DFT results

compound, space group, case, functional, "shortest Ca–As bond length, q = 0 [angstrom]", "Ca displacement from the ideal lattice site, charge state 0 [angstrom]", "shortest Ca–As bond length, q = -1 [angstrom]", "Ca displacement from the ideal lattice site, charge state -1 [angstrom]"
cubic Ga7AlAs8, F-43m, "Ca-on-Ga substitution (Ca_Ga), an ordered alloy, on the 24g site with 4 As neighbours at a mean 2.46 Å", DD-RSH-CAM, 2.72, 0.55, 2.69, 0.08